{"formula": "hydroxylated monoclinic HfO2(-111), with 2.3 terminal OH and 2.3 bridging OH per nm²", "case": "surface Hf atom (bonded to 6 O, and to O of the adsorbate; 1.6 Å below the adsorbate-free surface's top heavy atom; one of 3 alike) beside intact adsorbed W(CO)6, coverage 0.76 per nm²", "xc": "r2SCAN ΔSCF on r2SCAN+rVV10 geometries", "remark": "its lab check passed, but had no case like this; its calibration, in a metal, may not carry over; a bond of the surface opens; less sure for a transition metal in a compound", "core-level Hf 4f7/2 binding energy (from the vacuum level of the adsorbate-free surface, calibrated to one measured line) [eV]": 21.41}